[PBE0-D3(BJ)//ωB97X-D3(BJ)] gas-phase reaction Al(CH3CH(CH3)O)(CH3)2 + SiF(OH)(OSiH3)2 → Al(OSiF(OSiH3)2)(CH3CH(CH3)O)(CH3) + CH4, second reactant: a molecular model of a silanol beside a fluoride; surface modeled: silica (remark: not checked against measurements; the new group bends back onto the metal, which a surface may not allow): ΔH_rxn at 298 K = -176.2 kJ mol⁻¹
[PBE0-D3(BJ)//ωB97X-D3(BJ)] F⁻ + GeFCl⁺ ion-pair channel of gas-phase GeF2Cl under electron impact (remark: not checked against measurements): minimum energy thermochemically required for the reaction at 0 K = 10.42 eV
[ωB97M-V//r2SCAN+rVV10] surface-fluorinated wurtzite ZnO(10-10), θ(F) = 11.9 nm⁻², ligand transfer F* + SiHCl(CH3)2 → H* + SiFCl(CH3)2, which hands H to a top Zn atom (originally bonded to 4 F and 1 O), lateral cell area of 1.34 nm² (remark: not checked against measurements; the surface is metastable, as it has a lower form): energy of adsorption before the reaction step (negative if bound) = -0.59 eV, E_rxn for the most stable form of the surface found, isolated reactants to isolated products = -0.37 eV
[r2SCAN] diamond (carbon), Mo on a lattice site, spin state with total moment 2 μB for defect charge 0 and 1 μB for defect charge -1: generalized coordinate change ΔQ, charge states 0/-1 = 0.18 amu^½ Å, largest atom displacement on changing charge state, 0/-1 = 0.01 Å
[r2SCAN+rVV10] Si(110) with a single hydrogen atom chemisorbed on each first-layer silicon atom, etch step (*Si)SiCl3 + HCl(g) → *SiH + SiCl4(g) (HCl breaking the last Si-Si back bond; once the site has reacted with 2 HCl), periodic slab with a lateral area of 1.25 nm² (remark: may include the relief of strain in an etched pit): product Si-H bond length (new bond) = 1.49 Å
[B2GP-PLYP-D3(BJ)//ωB97X-D3(BJ)] the gas-phase ion-pair formation e⁻ + Pt(PF3) → Pt⁺ + PF3⁻ + e⁻ (remark: not checked against measurements; includes a large, rough spin-orbit shift): minimum energy thermochemically required for the reaction at 0 K = 12.35 eV
[PBEsol] ZrO2, tetragonal, S.G. P42/nmc, epitaxial constraint: polar phase (011), biaxial strain -1%, orientation chosen by lowest energy for this phase (remark: not checked against measurements): shortest edge length of the pseudo-cubic unit cell = 5.055 Å, middle pseudocubic lattice parameter = 5.055 Å, length of the longest pseudocubic cell edge = 5.204 Å
[rev-vdW-DF2] clean Mo(110), ordered monolayer of the phosphonic acid C4H11O3P (R-PO(OH)2 → RPO3H* + ½ H2, R = butyl), surface density 4.77 molecules per nm², 1 in each cell (remark: not checked against measurements): reaction energy per molecule relative to the uncoated surface and gas-phase molecules (negative = favorable) = -3.10 eV, ΔE_rxn per unit area (vs uncoated surface + gas, negative if exothermic) = -14.8 eV/nm², bare-substrate work function = 4.83 eV
[r2SCAN+rVV10] monoclinic (P21/c) Hf0.5Zr0.5O2 with Zn on 3.12% of the cation sites and compensating vacancies on 1.56% of the O sites, stress-free, one quasi-random Zr16Hf15ZnO63 cell: ECN(O) = 3.4, mean O bond length = 2.131 Å
[r2SCAN+rVV10//rev-vdW-DF2] SiH2Br(ads) → SiH2(ads) + Br(ads) on Si-terminated tetragonal MoSi2(112) (remark: the same calculation in rev-vdW-DF2 missed its lab check): E_TS − E_IS, with the adsorbed reactant as initial state = 0.53 eV
[r2SCAN] amorphous InGaZnO4 of low density (5.53 g/cm³), O atom (bonded to 2 Ga and 1 Zn; 2.66 Å from the defect) at an O vacancy (charge 0; the missing O was bonded to 2 Ga and 2 Zn; nearest metals Ga at 1.2 Å, Zn at 1.8 Å, Zn at 1.9 Å, Ga at 2.6 Å and Ga at 2.9 Å) (remark: such values missed their lab check; a learned potential made the glass): ¹⁷O C_Q = 5.05 MHz, quadrupole asymmetry parameter η = 0.41
[ωB97X-D3(BJ)] transition state of the gas-phase reaction Hf(N(CH3)2)3Cp + SiH(NH2)3 → HfH(N(CH3)2)2Cp + Si(NH2)3(N(CH3)2), singlet path, step 2 of 2; second reactant: a molecular model of a hydride on nitride; surface modeled: silicon nitride: r(Si–N) for the bond made in the reaction = 2.67 Å, Mayer bond order of the new Si–N bond made by the reaction = 0.11
[HSE06] monoclinic hafnium oxide, Ir replacing Hf, spin state with total moment 1 μB for defect charge 0 and 0 μB for defect charge -1 (remark: such energies were too low in their lab check): vertical PL energy, conduction band electron captured by the defect at q = 0 = 2.24 eV, vertical absorption energy for exciting an electron from the defect at charge -1 to the conduction band = 3.96 eV
[PBEsol ΔSCF on HSE06 geometries] structural model 2 of SiO2 on (001)-oriented Si, O atom (bonded to 2 Si at 1.62 to 1.63 Å with an angle of 139°; 3.3 Å from the defect's centre; 1.6 Å into the amorphous SiO2 from the interface) at a Si dangling bond (backed by three Si, a centre of the Pb family) (charge 0; spin moment 1 μB; 1.3 Å into the Si from the interface) in a stack (remark: atoms' shifts narrowly missed their lab check; one small model of the interface): initial-state contribution to the O 1s core-level shift relative to the same atom without the defect = -0.01 eV, final-state relaxation contribution to the O 1s BE shift vs. the same atom with no defect = -0.02 eV
[r2SCAN-D4/SMD//B3LYP-D4 with no outer waters] complex formation equilibrium C3H4N2 + [Co(C3H4N2)(H2O)5]²⁺ ⇌ [Co(C3H4N2)2(H2O)4]²⁺ + H2O in aqueous medium, ligand, in any protonation state: imidazole (remark: the same calculation in ωB97M-V/SMD missed its lab check; the method's mean absolute error on like measurements is 8.8 log units): log10 of the association constant at 25 °C = 3.7
[r2SCAN-D4//ωB97X-D3(BJ)] gas-phase dissociation guan → (CH3)2CHNC(N(CH3)2)NC(CH3)2 + H, parent molecule: the neutral radical of the N,N'-diisopropyl-2-dimethylamidoguanidinato ligand (remark: not checked against measurements): bond dissociation energy (BDE) at 0 K = 1.23 eV
[r2SCAN+rVV10] polar Pca2₁ ZrO2 containing Pb on 6.25% of cation sites together with compensating O-site vacancies on 3.12% of O sites, cell relaxed to zero stress, single Zr30Pb2O62 SQS, all units switched together via the tetragonal structure (remark: not checked against measurements; the tetragonal structure is distorted; the reversed state isn't stable): barrier to reach the tetragonal phase = 43.5 meV per formula unit
[r2SCAN-D4//ωB97X-D3(BJ) (ωB97X-V for some structures)] gas-phase reaction Ru(chd)(CO)2 + Si(OH)2(OSiH3)2 → RuH(OSi(OH)(OSiH3)2)(chd)(CO)2, second reactant: a molecular model of a geminal silanol; surface modeled: silica; chd: 1,3-cyclohexadiene (remark: not checked against measurements; the new group bends back onto the metal, which a surface may not allow): ΔH_rxn at 298 K = -46.9 kJ mol⁻¹
[HSE06 on r2SCAN geometries] amorphous Ga2O3, O atom (bonded to 3 Ga; 2.56 Å from the defect) at interstitial H (charge -1; as a hydroxyl; nearest metals Ga at 2.0 Å, Ga at 2.5 Å, Ga at 2.5 Å, Ga at 3.1 Å and Ga at 3.7 Å) (remark: such values missed their lab check; a learned potential made the glass; metals trap two of the electrons, and in HSE06 such forms are almost never as stable as charge +1): ¹⁷O C_Q = 5.58 MHz
[transition-state theory on rev-vdW-DF2//r2SCAN+rVV10] clean Ru(0001), reaction [C4H9S]* + AlMe2(OiPr) → Me* + [C4H9S]AlMe(OiPr) (AlMe2(OiPr) = isopropoxodimethylaluminium) at a full inhibitor layer of butanethiol (bound by BuSH → C4H9S* + ½ H2; 5.7 per nm²), A = 1.57 nm², P = 10 Pa (remark: not checked against measurements; from a constrained structure, not a true saddle; with estimated vibrations): log10 of the site-normalised net rate (s⁻¹) at 150 °C, parallel reactions not considered = -27.3, log10 of the site-normalised net rate (s⁻¹) at 250 °C, parallel reactions not considered = -22.6, log10 of the site-normalised net rate (s⁻¹) at 350 °C, parallel reactions not considered = -19.3
[PBEsol + a Boltzmann size-effect model] beta1-ZnPd, Fuchs–Sondheimer p = 0, no grain-boundary scattering, averaged over orientations (remark: not checked against measurements; its bulk resistivity comes from a calculation that missed its lab check): resistivity of a 5 nm wide square wire at 295 K = 28.4 μΩ-cm, resistivity of a 10 nm wide square wire at 295 K = 16.2 μΩ-cm, resistivity of a 20 nm wide square wire at 295 K = 10.0 μΩ-cm, resistivity of a 50 nm wide square wire at 295 K = 6.22 μΩ-cm
[RPBE//r2SCAN+rVV10] I adsorbed on clean Ir(111), coverage 7.9 nm⁻², reaction 1/2 I2(g) → I(surface), lateral cell area of 0.76 nm² (remark: r2SCAN+rVV10 missed its lab check): coverage-averaged reaction energy, 0 → this coverage = -0.58 eV, avg. reaction energy, initial coverage 5.2 nm⁻², final coverage as stated = 0.58 eV
[r2SCAN+rVV10] bare α-quartz SiO2(0001), closed by siloxane bridges, band of the Si-O stretch of O bonded to Hf and Si (mixed with the motion of the slab's own bonds; one mode per cell) at the reacting site after the step HfCl4 → HfCl3* + Cl*, lateral cell size 1.4 nm² (remark: the product may have lower forms): mean bond length ⟨r⟩ of the stretching bonds = 1.607 Å, bond-projected interatomic force constant in Cartesian coordinates = 26.2 eV/Å², proportion of the band due to the named motion = 59 %
[r2SCAN-D4//ωB97X-D3(BJ)] formation of the SiF2⁺/SH⁻ ion pair in electron collisions with free SiF2(SH) molecules (remark: not checked against measurements): minimum energy thermochemically required for the reaction at 0 K = 10.31 eV
[RPBE] A15 SnMo3 in Pm-3n (remark: not checked against measurements): ρ₀ × λ, isotropic constant electron mean free path = 10.1 ×10⁻¹⁶ Ω m²
[r2SCAN + dilute-defect thermodynamics with r2SCAN vibrations] intermetallic Al2La in Fd-3m, antisite La on the Al sublattice (remark: not checked against measurements): log10 of the equilibrium defect site fraction (per lattice site) at 400 °C, on-stoichiometry = -15.1, log10 c_eq (per lattice site) at 400 °C, Al-rich by 0.2 at.% = -24.4, log10 c_eq (per lattice site) at 400 °C, La-rich by 0.2 at.% = -2.7
[optB88-vdW//rev-vdW-DF2] the reaction SiCl2* → SiCl* + Cl* on W(110) (remark: not checked against measurements): reaction energy for separately adsorbed reactants and products = -1.26 eV
[transition-state theory on optB88-vdW//r2SCAN+rVV10] model native oxide of Cu: Cu2O(100), bridging OH coverage 5.6 per nm², reaction RuCpEt(CO)2 → Ru(C5H5)Et(CO)* + CO (RuCpEt(CO)2 = dicarbonyl(cyclopentadienyl)(ethyl)ruthenium), A = 1.43 nm², P = 10 Pa (remark: r2SCAN+rVV10 missed its lab check on sticking probabilities; a lower path may exist; with estimated vibrations): log10 of the surface reaction rate constant relative to the adsorbed state, k in s⁻¹, T = 250 °C = -3.8
[r2SCAN+rVV10] single Ir atom on free-standing graphene with a C monovacancy whose 3 edge atoms are substituted by N, relaxed adsorption geometry: Bader effective charge of Ir, positive for electron loss = 0.53 e, d_min(Ir–N) = 1.94 Å
[PBEsol] pseudomorphic Nb film on the bare TiN(100) surface (remark: the same calculation in r2SCAN+rVV10 missed its lab check on wetting; the program warned about an electronic state): −E_ads per atom for the first monolayer, relative to free atoms (positive = bound) = 6.98 eV
[optB88-vdW//r2SCAN+rVV10] clean TiN(100) surface, WF6 adsorbed on a full inhibitor layer of bis(dimethylamino)dimethylsilane (bound by SiMe2(NMe2)2 → SiC4H12N* + C2H6N*; 1.1 per nm²), less one molecule per cell,, lateral cell area: 1.78 nm² (remark: not checked against measurements; its electronic state is in doubt): molecular ΔE_ads (negative for binding) = -3.53 eV
[r2SCAN] a-In2O3, O atom (bonded to 4 In; 2.87 Å from the defect) at interstitial H (charge +1; as a hydroxyl; nearest metals In at 2.6 Å, In at 2.8 Å, In at 2.9 Å, In at 3.2 Å and In at 3.3 Å) (remark: not checked against measurements; a learned potential made the glass; without the cell's charged background, about 0.2 eV higher per unit of positive charge; with the core hole its sign may differ): initial-state ΔBE(O 1s) vs. the O mean in the defect-free film = 0.91 eV, ΔE_B(O 1s, initial state) with respect to the same site in the defect-free cell = 0.12 eV